DFT results

[HSE06 hybrid DFT] zinc-blende ZnS (F-43m, #216), sulfur vacancy (V_S), lowest-energy configuration for each charge state (remark: not checked against measurements): transition level (2+/0) above Ev = 1.81 eV, pressure coefficient of ε(+2/0) − EV = -125 meV/GPa, pressure derivative of the (+2/0) level depth below the conduction-band minimum = 188 meV/GPa
[HSE06 hybrid DFT] baddeleyite-type HfO2, gadolinium at the hafnium position (Gd_Hf) (remark: the host's gap may be too narrow; not checked against measurements; 4f levels left out): transition level (+/-) above Ev = 0.79 eV, transition level (+/-) below Ec = 4.89 eV